First-principles data

When the band of the Si-Si stretch of SiH2 bonded to Cl and Si (mixed with the motion of the slab's own bonds; one mode per cell) at the reacting site after the step SiH2Cl2(g) → SiH2Cl* + Cl* (at an adatom and the nearest rest atom (bare Si and bare Si)) on clean Si(111)-2×2 with adatoms (1.5 nm² cell) is calculated with PBEsol (remark: not checked against measurements; the product may have lower forms), the IR intensity per cell from the dynamic dipole normal to the surface is 0.2 km/mol.